First-principles data

ScGe2NbO8 (No. 82), uniaxial strain ∥ [001]: +2% | PBEsol | ΔE vs. the undeformed cell: 2.663 meV per atom | σ (uniaxial, tension positive): 4.508 GPa
LaMoP3 (Ama2) | PBE (remark: doubtful: it relaxed to a cell whose proportions differ from the given one's by over 8%) | computed VBM–CBM gap: 0.00 eV